Q: What does PBE give for FeK2F5 in C2/m?
A: The net magnetic moment is 0.0 μB per atom.

Q: What does r2SCAN+rVV10 give for PdTeSe4 in P-1?
A: The net magnetic moment is 0.0 μB per atom.

Task: estimate the r2SCAN result for cobalt(III) oxyhydroxide in Pnnm.
Answer: net magnetic moment 0.0 μB per atom

Q: What does PBE give for In5RhLa in P4/mmm?
A: The net magnetic moment is 0.0 μB per atom.

Task: estimate the r2SCAN result for CsKAu2 in Fm-3m.
Answer: net magnetic moment 0.0 μB per atom

Q: What does r2SCAN give for CrEu2O4 in I4/mmm?
A: The net magnetic moment is 0.0 μB per atom.

Task: estimate the r2SCAN+D4 result for NbOF3 in Imm2.
Answer: net magnetic moment 0.0 μB per atom

Q: What does r2SCAN give for PbNa2Ge2O7 in C2/c?
A: The net magnetic moment is 0.0 μB per atom.

Q: What does r2SCAN+rVV10 give for Sc2CaK2S5 in Cm?
A: The net magnetic moment is 0.0 μB per atom.

Task: estimate the r2SCAN result for NiCo2MnSc2 in C2/m.
Answer: net magnetic moment 0.8 μB per atom

Task: estimate the r2SCANh result for MgSr2Ge2O7 in P-42_1m.
Answer: net magnetic moment 0.0 μB per atom

Task: estimate the r2SCAN result for silver copper selenide in P2_12_12_1.
Answer: net magnetic moment 0.0 μB per atom

Task: estimate the r2SCAN result for Li7Rh in Pmna.
Answer: net magnetic moment 0.0 μB per atom

Task: estimate the r2SCAN+rVV10 result for Cd2CaS3 in P-3m1.
Answer: net magnetic moment 0.0 μB per atom

Task: estimate the PBE result for silver(I) metaphosphate in I4_122.
Answer: net magnetic moment 0.0 μB per atom

Q: What does r2SCAN give for thiospinel CoNi2S4?
A: The net magnetic moment is 0.1 μB per atom.